Simulation summary

DFT-PBEsol gives I at the Te position in CuSc4Te (space group No. 11) (1 in every 4 substituted) a substitutional energy of 1.03 eV.
DFT (r2SCAN) predicts that Au at the Zn position (site 2 of 2) in ZnRh3 (space group No. 166) (1 in every 9 substituted) has a substitutional energy of 1.42 eV.
SOGGA predicts that Ti at the Mo position in wolframite-type MoNiO4 (1 in every 8 substituted) (remark: not the ground state; doubtful: it includes the strain energy of another functional's geometry) has a substitutional energy of -1.25 eV.
SCAN+rVV10 predicts that Gd at the In position in 3R-InCuO2 (1 in every 7 substituted) (remark: doubtful: it includes the strain energy of another functional's geometry) has a substitutional energy of -4.32 eV.
MACE-MPA-0+D3(BJ) (machine-learned potential) gives Ge at the Sb position (site 2 of 4) in ordered Sb2Se0.5Te2.5 (space group No. 160) (1 in every 16 substituted) a substitutional energy of 0.09 eV.
WC predicts that Zn at the Al position (site 2 of 4) in Al8NbHf3 (space group No. 8) (1 in every 24 substituted) (remark: doubtful: it includes the strain energy of another functional's geometry) has a substitutional energy of -0.45 eV.
hybrid DFT (HSE06) predicts that Al at the Sn position (9-fold site) in Sn2NiCa2 (space group No. 12) (1 in every 12 substituted) (remark: doubtful: it includes the strain energy of another functional's geometry) has a substitutional energy of 0.94 eV.
hybrid DFT (HSE06) predicts that Ru at the Hf position (15-fold site) in Hf5Ge3 (space group No. 193) (1 in every 20 substituted) has a substitutional energy of 1.68 eV.